Computed values

Ba$_3$Zn$_2$(BO$_3$)$_3$F in #62 by r²SCAN shifted to the HSE06 gap => RI (long-wavelength limit) 1.71, high-frequency relative permittivity 2.91, 589 nm refractive index 1.72, birefringence in the long-wavelength limit 0.017, refractive-index anisotropy at 589 nm 0.018, V$_d$ 59